orthorhombic Sr2Ge, p-type carriers | r²SCAN with spin–orbit coupling (remark: The undoped crystal's own electrons and holes change the coefficient by 10 μV/K or more up to 10¹⁸ per cm³ at 600 K and up to 10¹⁹ at 900 K, and the second set's often at heavier doping and lower temperature too. Those values, of which some even have their sign reversed, hang on the gap, and on giving electrons and holes the same relaxation time. r2SCAN usually makes a gap too narrow. HSE06 gives these bands a gap of 0.82 eV) | Seebeck coefficient at 600 K and a carrier concentration of 1e+18 cm⁻³: 612 μV/K | Seebeck coefficient at 600 K and a carrier concentration of 1e+19 cm⁻³: 450 μV/K | Seebeck coefficient at 600 K and a carrier concentration of 1e+20 cm⁻³: 256 μV/K | Seebeck coefficient at 600 K and a carrier concentration of 1e+21 cm⁻³: 95 μV/K
Sc2CaO4 (Cmcm), conduction electrons | r²SCAN with spin–orbit coupling | Seebeck coefficient at 600 K and a carrier concentration of 1e+18 cm⁻³: -583 μV/K | Seebeck coefficient at 600 K and a carrier concentration of 1e+19 cm⁻³: -386 μV/K | Seebeck coefficient at 600 K and a carrier concentration of 1e+20 cm⁻³: -197 μV/K | Seebeck coefficient at 600 K and a carrier concentration of 1e+21 cm⁻³: -64 μV/K
RbF·H2O (Pnma), holes | r²SCAN with spin–orbit coupling (remark: The holes are so heavy that they may hop rather than move in bands, which the calculation assumes) | Seebeck coefficient at 600 K and a carrier concentration of 1e+18 cm⁻³: 863 μV/K | Seebeck coefficient at 600 K and a carrier concentration of 1e+19 cm⁻³: 665 μV/K | Seebeck coefficient at 600 K and a carrier concentration of 1e+20 cm⁻³: 466 μV/K | Seebeck coefficient at 600 K and a carrier concentration of 1e+21 cm⁻³: 267 μV/K
VAgRb2S4 (Fddd), conduction electrons | r²SCAN with spin–orbit coupling (remark: The undoped crystal's own electrons and holes change the coefficient by 10 μV/K or more up to 10¹⁸ per cm³ at 900 K, and the second set's often at heavier doping and lower temperature too. Those values hang on the gap, and on giving electrons and holes the same relaxation time. r2SCAN usually makes a gap too narrow. HSE06 gives these bands a gap of 2.36 eV; The electrons are so heavy that they may hop rather than move in bands, which the calculation assumes) | Seebeck coefficient at 600 K and a carrier concentration of 1e+18 cm⁻³: -800 μV/K | Seebeck coefficient at 600 K and a carrier concentration of 1e+19 cm⁻³: -602 μV/K | Seebeck coefficient at 600 K and a carrier concentration of 1e+20 cm⁻³: -405 μV/K | Seebeck coefficient at 600 K and a carrier concentration of 1e+21 cm⁻³: -213 μV/K
VHgAgO4 (C2), conduction electrons | HSE06 with spin–orbit coupling | Seebeck coefficient at 600 K and a carrier concentration of 1e+18 cm⁻³: -634 μV/K | Seebeck coefficient at 600 K and a carrier concentration of 1e+19 cm⁻³: -437 μV/K | Seebeck coefficient at 600 K and a carrier concentration of 1e+20 cm⁻³: -246 μV/K | Seebeck coefficient at 600 K and a carrier concentration of 1e+21 cm⁻³: -99 μV/K
monazite-type LaAsO4 (P21/c), p-type carriers | r²SCAN with spin–orbit coupling | Seebeck coefficient at 600 K and a carrier concentration of 1e+18 cm⁻³: 764 μV/K | Seebeck coefficient at 600 K and a carrier concentration of 1e+19 cm⁻³: 565 μV/K | Seebeck coefficient at 600 K and a carrier concentration of 1e+20 cm⁻³: 368 μV/K | Seebeck coefficient at 600 K and a carrier concentration of 1e+21 cm⁻³: 182 μV/K
LaAlTeO6 (P-31c), holes | r²SCAN with spin–orbit coupling | Seebeck coefficient at 600 K and a carrier concentration of 1e+18 cm⁻³: 835 μV/K | Seebeck coefficient at 600 K and a carrier concentration of 1e+19 cm⁻³: 636 μV/K | Seebeck coefficient at 600 K and a carrier concentration of 1e+20 cm⁻³: 438 μV/K | Seebeck coefficient at 600 K and a carrier concentration of 1e+21 cm⁻³: 241 μV/K
CoAgS2 (R-3m), p-type carriers | HSE06 with spin–orbit coupling | Seebeck coefficient at 600 K and a carrier concentration of 1e+18 cm⁻³: 608 μV/K | Seebeck coefficient at 600 K and a carrier concentration of 1e+19 cm⁻³: 412 μV/K | Seebeck coefficient at 600 K and a carrier concentration of 1e+20 cm⁻³: 230 μV/K | Seebeck coefficient at 600 K and a carrier concentration of 1e+21 cm⁻³: 88 μV/K